DFT results

formula  space group  system  theory  remark  result
bcc Nb  -  niobium-vacancy-assisted migration of niobium-site aluminum  r²SCAN  -  migration barrier for 3D diffusion 0.82 eV; energy of the highest-lying transition state in which the impurity atom moves 0.82 eV; diffusivity activation energy E<sub>A</sub> 3.31 eV; formation energy ΔE<sub>f</sub> per vacancy 2.82 eV; vacancy–solute binding energy (positive values indicate attraction) 0.34 eV
Nd(SO4)(OH)  P21/c  O vacancy, site 4e at 0.3 0.67 0.44  DD-RSH-CAM  further charges may be stable; 4f levels left out  (0/+2) thermodynamic transition level above the valence band edge 4.44 eV; (0/+2) thermodynamic transition level below the conduction band edge 5.16 eV; (-1/0) thermodynamic transition level above the valence band edge 7.98 eV; (-1/0) thermodynamic transition level below the conduction band edge 1.63 eV
CuZn<sub>2</sub>GaS<sub>4</sub>  No. 121  point defect Fe<sub>Zn</sub>  r2SCAN with HSE06 band edges  further charges may be stable  no. of unpaired electrons for defect charge +1 5; no. of unpaired electrons for defect charge 0 4; no. of unpaired electrons for defect charge -1 3
Pt<sub>5</sub>AgSi  No. 123  (100) face, top layer Pt<sub>2</sub>Ag, then Pt<sub>3</sub>Si  r²SCAN  -  work function 4.76 eV
GaCrTeO<sub>6</sub>  No. 102  (110) face, top layer 3 O, then Ga<sub>2</sub>Cr<sub>2</sub>Te<sub>2</sub>O<sub>6</sub>, from the bulk band edges  r2SCAN+U  -  VBM depth below vacuum 7.39 eV
alpha-V<sub>2</sub>C  -  (010) face, top layer V<sub>2</sub>C, then V<sub>2</sub>C  r²SCAN  -  outward shift δz of outer C atoms with respect to mid-slab 0.01 Å; outward shift δz of outer V atoms with respect to mid-slab -0.21 Å
CsOH  No. 62  point defect H<sub>i</sub>  DD-RSH-CAM  -  (-1/+1) thermodynamic transition level above the valence band edge 5.61 eV; (-1/+1) thermodynamic transition level below the conduction band edge 2.16 eV
Sr<sub>13</sub>Si<sub>14</sub>O  No. 12  (100) face, top layer 2 Sr, then Sr  r²SCAN  -  work function 1.76 eV